First-principles data

Sr₂NiTeO₆ [No. 14] | r2SCAN+U | compression modulus: 142 GPa